Calculated properties

* SiMe3(NMe2) adsorbed on dried amorphous SiO2, with strained, exposed Si and 1.4 free OH per nm², 0.69 intact molecules per nm²: rev-vdW-DF2//r2SCAN+rVV10 (remark: the same calculation in r2SCAN+rVV10 missed its lab check; one small patch, and a learned potential made the glass; the surface is metastable, as it has a lower form) adsorption energy (negative if bound) -1.71 eV